Calculated properties

GaN, iridium on the gallium site (Ir_Ga), 1×10²⁰ cm⁻³ of defects in the +2 charge state, neglecting phonon-carrier scattering / r2SCAN + T-matrix and Boltzmann transport (remark: this method missed its lab check on dopants that give free carriers) / average phonon-defect relaxation rate 1/τ at 1 THz, mass mismatch only: 0.16 ns⁻¹ / average phonon-defect relaxation rate 1/τ at 1.5 THz, mass mismatch only: 1.0 ns⁻¹ / average phonon-defect relaxation rate 1/τ at 2 THz, mass mismatch only: 4.7 ns⁻¹ / average phonon-defect relaxation rate 1/τ at 3 THz, mass mismatch only: 95 ns⁻¹ / average phonon-defect relaxation rate 1/τ at 4 THz, mass mismatch only: 77 ns⁻¹ / average phonon-defect relaxation rate 1/τ at 6 THz, mass mismatch only: 33 ns⁻¹
amorphous In-Zn oxide (In:Zn = 1:3), O atom (bonded to 2 In and 2 Zn; to 1 In and 3 Zn without the defect; 2.96 Å from the defect) at an O vacancy holding two H (charge 0; as two H on metals; the missing O was bonded to 2 In and 2 Zn; nearest metals Zn at 1.9 Å, Zn at 2.3 Å, In at 2.4 Å, In at 2.6 Å and Zn at 2.7 Å) / r²SCAN (remark: not checked against measurements; a learned potential made the glass; includes a lasting rearrangement of the glass; with the core hole its sign may differ) / O 1s BE shift (initial state only) vs. mean O BE of the defect-free film: -0.39 eV / defect-induced initial-state shift in the O 1s binding energy of the same atom: 0.14 eV
low quartz (SiO₂), gallium-nitrogen pair (Ga_Si–N_O), charge 0, spin 1, about C1 symmetry, nucleus: O with 2 Si at 1.59 to 1.63 Å, 2.7 Å from the atom with the most spin / r2SCAN on HSE06 geometries (remark: in a test radical the isotropic part was over 25% off the all-electron value) / ¹⁷O Fermi contact term: -3.59 MHz / ¹⁷O axial hyperfine parameter b with A∥ = a + 2b: -1.37 MHz
the aqueous cleavage of the Si-Ge bond of SiH2F-GeH3 (a cluster model of SiGe) by F⁻, 3 further explicit waters, etchant at 1 mol/L, associative path / DLPNO-CCSD(T)/CBS//B3LYP-D4 plus ωB97M-V/SMD solvation (remark: this method missed its lab check; the change with temperature is unreliable; ωB97M-V's barriers for Ge and SiGe are far above those from measured etch rates) / log10 k (Eyring, per bond, k in s⁻¹, 80 °C, 1 M etchant): 3.4
gas-phase dissociative electron attachment e⁻ + AlMe2(OSiMe3) → AlMe2 + OSiMe3⁻ / r2SCAN-D4//ωB97X-D3(BJ) (remark: not checked against measurements) / thermochemical onset at 0 K: 2.83 eV
amorphous InGaZnO₄, O atom (bonded to 2 In, 1 Ga and 1 Zn; 3.74 Å from the defect) at an O vacancy holding two H (charge +2; as one H on metal and a hydroxyl; the missing O was bonded to 3 In and 1 Zn; nearest metals Zn at 1.7 Å, In at 2.2 Å, In at 2.3 Å, In at 2.5 Å and Zn at 3.0 Å) / LAK on r2SCAN geometries (remark: such values missed their lab check; a learned potential made the glass) / C_Q (e²qQ/h) of ¹⁷O: 1.11 MHz
the reaction SiI2CH3* → SiICH3* + I* on Si-terminated PtSi(011) (axes b < a < c) / harmonic transition-state theory on optB88-vdW//rev-vdW-DF2 (remark: the same calculation in rev-vdW-DF2 missed its lab check on barriers; no saddle, as the path falls straight to the products) / log10 k_fwd (s⁻¹) at 200 °C: 9.8 / log10 k_fwd (s⁻¹) at 300 °C: 10.3 / log10 k_fwd (s⁻¹) at 400 °C: 10.6 / log10 of the reverse rate constant in s⁻¹ at 300 °C, per site at unit coverages: 7.8
gas-phase dissociative ionization e⁻ + IrH(chd) → IrH + chd⁺ + 2 e⁻, chd: 1,3-cyclohexadiene / PBE0-D3(BJ)//ωB97X-D3(BJ) (remark: not checked against measurements) / thermochemical onset at 0 K: 10.90 eV
O vacancy in the near-interface region of amorphous HfO₂ on a single WS₂ layer, distance to interface 1 = 4.2 Å, in a-HfO₂, Hf coordination number 3 / HSE06+D3(BJ) (remark: one site in one model; one charge is only metastable; a lower structure may be missing; this method missed its lab check) / defect level (+2/0) above E_V of a-HfO₂: 3.58 eV / trap depth below the conduction band of amorphous HfO₂, +2/0 transition: 1.98 eV
TiN(100) (clean surface), O atom (bonded to C, and to Ti of the surface) of intact adsorbed acetone, surface concentration Γ = 0.86 nm⁻² / r2SCAN ΔSCF on r2SCAN+rVV10 geometries (remark: its lab check passed, but had no case like this) / O 1s binding energy (referenced to the Fermi level, calibrated to one measured line): 530.47 eV
baddeleyite-type HfO₂, tantalum-hydrogen pair (Ta_Hf–Hᵢ), charge 0, C1 symmetry, local vibrational mode: the 2nd highest of 3 / r²SCAN / Δω_harm (H→D at the defect): -348.9 cm-1 / harmonic isotopic frequency ratio ω_H/ω_D (D substituted for the H atom of the defect): 1.373
otherwise H-covered Si(001)-2×1, reaction SnH3* + H* → SnH2* + H2(g) (elimination from an adsorbed fragment; the group's H leaves with the other site's H) at neighbouring atoms of two dimers in one row (Ge-SnH3 and Ge-H), 2.36 nm² cell / transition-state theory on RPBE//r2SCAN+rVV10 (remark: not checked against measurements; a spin crossing wasn't calculated) / log10 of the rate constant in s⁻¹ at 400 °C: 2.5 / log10 of the rate constant in s⁻¹ at 600 °C: 5.1 / log10 of the rate constant in s⁻¹ at 800 °C: 6.8 / log10 of the rate constant in s⁻¹ at 1000 °C: 8.0
BMe3 adsorbed on bare NiAl(110), molecularly adsorbed at 1.08 per nm² / rev-vdW-DF2 (remark: the same calculation in r2SCAN+rVV10 missed its lab check) / adsorbate binding energy E_b (more negative = stronger binding): -0.34 eV
ZrO₂:Mg (Pca2₁, 3.12% cation-site substitution, 1.56% of O sites vacant for charge balance), (001) layer under equibiaxial strain of -2%, one Zr₃₁MgO₆₃ special quasi-random cell, domain-wall-free switching with interchange of spacer and polar sublayers / HSE06 on r2SCAN+rVV10 geometries (remark: not checked against measurements) / ferroelectric switching barrier: 44.2 meV per formula unit
N transport along the (101̄1)/[12̄10] symmetric tilt grain boundary in hexagonal close-packed Ru / r²SCAN (remark: this method missed its lab check) / Arrhenius activation energy for diffusion along [12̄10], including any point-defect formation term: 0.89 eV / Arrhenius activation energy for diffusion along [101̄2̄], including any point-defect formation term: 1.68 eV / activation energy difference relative to bulk diffusion, along the easiest direction: -0.11 eV / difference between grain-boundary and bulk activation energies plus segregation energy (lowest-barrier direction): -0.80 eV
N diffusion into the Pt(111) surface, N coverage 2.1 atoms/nm², from the most stable surface site to the most stable subsurface site up to 2.15 Å deep / BEEF-vdW + harmonic transition-state theory on rescaled rev-vdW-DF2 geometries and vibrations / log₁₀ rate constant (s⁻¹) at 200 °C: 4.0 / log₁₀ rate constant (s⁻¹) at 300 °C: 5.5 / log₁₀ rate constant (s⁻¹) at 400 °C: 6.6
amorphous InGaZnO_x (In/Ga/Zn molar ratio 1/1/2), O atom (bonded to 1 Ga and 2 Zn; 2.90 Å from the defect) at an O vacancy holding one H (charge -1; as H on metal; the missing O was bonded to 2 In and 2 Zn; nearest metals Zn at 1.6 Å, In at 1.9 Å, Zn at 2.3 Å, In at 2.8 Å and Zn at 3.5 Å) / LAK on r2SCAN geometries (remark: such values missed their lab check; a learned potential made the glass; metals trap two of the electrons, and in HSE06 such forms are almost never as stable as charge +1) / C_Q (e²qQ/h) of ¹⁷O: 4.14 MHz
SiH₂ adsorbed on (100)-oriented CoSi with Co/Si termination after predeposition of 12.8 Si atoms/nm², 1.17 nm² of surface per periodic cell / rev-vdW-DF2 (remark: this method missed its lab check on clean surfaces) / energy of formation from SiH₄(g) and H₂(g): -0.32 eV / change in E_ads with respect to the pristine surface (positive = less strongly bound): 0.63 eV
gas-phase dissociation Nb(NtBu)(NEt2)⁺ (rearranged) → Nb(NtBu)⁺ + NEt2 / ωB97M-V//ωB97X-D3(BJ) (remark: not checked against measurements) / dissociation energy at 0 K: 4.24 eV
isolated neutral He–Ru diatomic system, stationary He atom bombarded by Ru at the stated lab energy, classical treatment, repulsive wall only, lowest state found / scalar-relativistic r2SCAN (remark: not checked against measurements) / nuclear contribution to the stopping cross section at 2625 eV: 294 eV Å² / nuclear contribution to the stopping cross section at 7875 eV: 459 eV Å² / nuclear contribution to the stopping cross section at 26251 eV: 637 eV Å² / nuclear contribution to the stopping cross section at 78753 eV: 675 eV Å²
polar o-phase (Pca21) HfO₂ (001) film with 6 layers of metal ions and vacuum on both sides, 1 Zr_Hf per 1×2 surface cell (52 Å²) in cation layer 1 from the P− surface, 2 × (OH⁻ on P+, H⁺ on P−) adsorbed per cell, polar axis ∥ [001] / one-shot HSE06 on r2SCAN+rVV10 orbitals and geometries (remark: not checked against measurements; sensitive to the arrangement of H; the k-mesh can miss a band edge) / ionization energy I at the face with positive polarization charge: 7.64 eV / ionization potential of the negatively polarized surface: 6.54 eV / electron affinity (positive polarization face): 2.37 eV / χ (P⁻ surface): 1.28 eV / calculated bandgap (counting any surface states): 5.26 eV
diamond-cubic Ge (Fd-3m), N on Ge's site next to Si on Ge's site, at the measured lattice, charge +1, C3v symmetry, atom: the defect's N, with 1 Si and 3 Ge as neighbours / r²SCAN / on-site force constant along the stiffest axis (all other atoms fixed): 10.2 eV/Å² / on-site force constant along the intermediate principal axis (all other atoms fixed): 5.95 eV/Å² / on-site force constant along the softest direction (all other atoms fixed): 5.90 eV/Å²
Al₀.₇₅Sc₀.₂₅N with 8.33% cation-site Ga doping in the layered-hexagonal (h-BN-type) phase, layers held planar, fully relaxed, single Al₃₂Sc₁₂Ga₄N₄₈ SQS / LDA / cell parameter a: 3.377 Å / unit-cell edge c: 4.232 Å
zinc-blende AlP (No. 216), fluorine on the phosphorus site (F_P), defect charge +2, F in a relaxed off-site position, scattering by free carriers excluded, 1e20 defects per cm³ / r2SCAN + T-matrix and Boltzmann transport (remark: this method missed its lab check on dopants that give free carriers; the defect's scattering is probably a little low) / defect contribution to the mean phonon scattering rate at 1 THz: 0.40 ns⁻¹ / defect contribution to the mean phonon scattering rate at 1.5 THz: 2.4 ns⁻¹ / defect contribution to the mean phonon scattering rate at 2 THz: 10 ns⁻¹ / defect contribution to the mean phonon scattering rate at 3 THz: 100 ns⁻¹ / defect contribution to the mean phonon scattering rate at 4 THz: 140 ns⁻¹ / defect contribution to the mean phonon scattering rate at 6 THz: 130 ns⁻¹
a Si dangling bond (backed by two Si and one O) near the interface of HfSiO4 on Si(001), 0.6 Å into the Si from interface 2, the lower (001) face of Si against HfSiO4, total charge +1, reaction: Si-H + H on an anion → bare Si + H2 / HSE06 (remark: one path at one site in one model; this method missed its lab check) / backward barrier: 0.11 eV
Ga₀.₇₅Sc₀.₂₅N with 4.17% cation-site Lu doping in the layered-hexagonal (h-BN-type) phase, layers held planar, fully relaxed, single Ga₃₄Sc₁₂Lu₂N₄₈ SQS / r2SCAN+rVV10 / CN_eff(Ga): 3.9 / mean Ga bond length: 1.991 Å / CN_eff(Sc): 4.6 / mean Sc bond length: 2.123 Å / CN_eff(Lu): 4.7 / mean Lu bond length: 2.188 Å
Zn monomer on monolayer MoS₂ / r2SCAN+rVV10 / closest S separation at the diffusion saddle point (lowest-barrier hop): 3.23 Å / saddle-point height over the outermost atom of the clean surface, lowest-energy hopping path: 2.80 Å / q_Bader at the saddle point of the easiest hop: 0.09 e / size of the adatom's Hirshfeld spin moment at the activated state of the easiest hop: 0.00 μB
(2×2)-O_fcc/Ir(111) at θ_O = 0.25, Cl atom (bonded to B, and to Ir of the surface; one of 2 alike) of intact adsorbed BCl3, surface concentration Γ = 0.98 nm⁻² / r2SCAN on r2SCAN+rVV10 geometries (remark: partly dissociated, with a bond stretched by over 18%; a bond of the surface opens) / net Bader charge of the chlorine atom in the ground state: -0.45 e / final-state partial charge on Cl from Bader analysis, including the charge of the core hole: 0.02 e / adsorbate Bader electron gain in the core-hole state (overstates charge transfer): 0.54 / peak-to-peak variation of the initial-state chlorine 2p3/2 shift among like atoms: 0.17 eV
TaN(100) (cubic, clean, distorted), S atom (in SH; bonded to H, and to 2 Ta of the surface) of reacted H2S (split into SH (on Ta) and H (on Ta)), surface concentration Γ = 0.65 nm⁻² / r2SCAN ΔSCF on r2SCAN+rVV10 geometries (remark: its lab check passed, but had no case like this; the thin slab distorts; the surface is metastable, as it has a lower form; the slab is probably too thin, so it may be 0.4 eV off; other products may be lower) / S 2p3/2 binding energy (referenced to the Fermi level, calibrated to one measured line): 162.60 eV
second transition state (TS2) in the mechanism by which HF cleaves the Si–Sn bond of SiF₃-SnH₃ (a cluster representing SiGeSn) in water, 3 further explicit waters, etchant at 1 mol/L, associative path; at this point: Si-Sn breaks / B3LYP-D4/C-PCM / Si–Sn distance to the leaving group: 3.463 Å / imaginary frequency magnitude: 72 cm-1
aqueous-phase [PtCl₅(H₂O)]−, oct., spin mult. 1 / ωB97M-V/SMD//B3LYP-D4 with 12 explicit outer waters / total charge on the outer waters from IAO population analysis: 0.02 e
free-standing (001) slab of monoclinic (P21/c) ZrO₂ with 5 cation layers, clean surface / r2SCAN+rVV10 (remark: not checked against measurements) / ECoN in cation layer 1 from the surface (mean of both sides): 4.8 / ECoN in cation layer 2 from the surface (mean of both sides): 6.2 / ECoN in cation layer 3 from the surface (mean of both sides): 6.4